When Zn₂SnO₄ (P₄₁₂₂) with Mo at 3.1×10²¹ cm⁻³ on 25% of Sn sites (periodically repeated neutral dopants, lattice constants fixed at the undoped r2SCAN values, no SOC) is calculated with TASK on r2SCAN geometries (remark: not checked against measurements), the theoretical centre of gravity of the lowest majority-spin impurity band in the gap above the valence-band edge is 1.92 eV, the theoretical lower edge of the lowest majority-spin in-gap impurity band relative to the VBM is 1.78 eV, the theoretical top of the lowest majority-spin impurity band in the gap above the valence band edge is 2.05 eV, the electron filling of the lowest-lying majority-spin impurity band within the bandgap is 100 %, the Mo character of the lowest majority spin in-gap impurity band is 73 % and the share on Mo's neighbours of the lowest majority-spin impurity band in the gap is 17 %.
We ran TASK on r2SCAN+rVV10 geometries on HfS₂ (P-3m1) with Nb replacing 11.1% of the Hf atoms, i.e. 1.7×10²¹ Nb atoms per cm³ (periodically doped bulk layered solid, neutral dopants, cell held at the pristine r2SCAN+rVV10 size and shape, no spin-orbit interaction) (remark: not checked against measurements; its carriers are neither clearly free nor bound) and found that its theoretical centre of gravity of the lowest majority-spin impurity band in the gap above the valence-band edge is 1.23 eV, its theoretical lower edge of the lowest majority-spin in-gap impurity band relative to the VBM is 1.04 eV, its theoretical top of the lowest majority-spin impurity band in the gap above the valence band edge is 1.46 eV, its electron filling of the lowest-lying majority-spin impurity band within the bandgap is 50 %, its Nb character of the lowest majority spin in-gap impurity band is 63 % and its share on Nb's neighbours of the lowest majority-spin impurity band in the gap is 18 %.
When 4H-SiC (P63mc) with Cd on 6.25% of the Si sites (3.0×10²¹ cm⁻³) (periodic array of neutral dopants, site beside 4 C (hexagonal), at the undoped r2SCAN lattice, site symmetry 3m, no spin-orbit coupling) is calculated with HSE06 on r2SCAN geometries (remark: not checked against measurements; another form is close in energy, and other methods may prefer it; the valence band edge is ill-defined), the theoretical centre of gravity of the lowest majority-spin impurity band in the gap above the valence-band edge is 0.31 eV, the theoretical lower edge of the lowest majority-spin in-gap impurity band relative to the VBM is -0.05 eV, the theoretical top of the lowest majority-spin impurity band in the gap above the valence band edge is 1.31 eV, the electron filling of the lowest-lying majority-spin impurity band within the bandgap is 89 %, the Cd character of the lowest majority spin in-gap impurity band is 20 % and the share on Cd's neighbours of the lowest majority-spin impurity band in the gap is 45 %.
We ran TASK on r2SCAN geometries on MgZnO₂ (Pmc2₁) with 12.5% W substitution for Zn (2.6×10²¹ cm⁻³) (ordered alloy, periodic neutral dopants, undoped r2SCAN lattice, site symmetry m, no SOC) (remark: not checked against measurements; the host is distorted throughout the cell; another form is close in energy, and other methods may prefer it; the valence band edge is ill-defined) and found that its theoretical centre of gravity of the lowest majority-spin impurity band in the gap above the valence-band edge is 1.76 eV, its theoretical lower edge of the lowest majority-spin in-gap impurity band relative to the VBM is 1.33 eV, its theoretical top of the lowest majority-spin impurity band in the gap above the valence band edge is 1.93 eV, its electron filling of the lowest-lying majority-spin impurity band within the bandgap is 100 %, its W character of the lowest majority spin in-gap impurity band is 6 % and its share on W's neighbours of the lowest majority-spin impurity band in the gap is 3 %.
When 3C-SiC:Tl (F-43m, [Tl] = 1.5×10²¹ cm⁻³, 3.12% of C sites) (periodically repeated neutral dopants, lattice constants fixed at the undoped r2SCAN values, no SOC) is calculated with DFT (r2SCAN) (remark: not checked against measurements), the theoretical centre of gravity of the lowest majority-spin impurity band in the gap above the valence-band edge is 1.34 eV, the theoretical lower edge of the lowest majority-spin in-gap impurity band relative to the VBM is 1.19 eV, the theoretical top of the lowest majority-spin impurity band in the gap above the valence band edge is 1.68 eV, the electron filling of the lowest-lying majority-spin impurity band within the bandgap is 100 %, the Tl character of the lowest majority spin in-gap impurity band is 30 % and the share on Tl's neighbours of the lowest majority-spin impurity band in the gap is 25 %.